First-principles data

When the step in which adsorbed MoCl5 and adsorbed SiI3 react to give adsorbed MoCl4 and adsorbed SiClI3 on Si-terminated Mo5Si3(110) is calculated with harmonic transition-state theory on RPBE//rev-vdW-DF2 (remark: the saddle has no imaginary mode on a rigid slab; further bonds break past the saddle), the log10 of the forward reaction rate per site in s⁻¹ at unit coverages and 200 °C is 4.6, the log10 of the forward reaction rate per site in s⁻¹ at unit coverages and 300 °C is 5.9 and the log10 of the forward reaction rate per site in s⁻¹ at unit coverages and 400 °C is 6.8.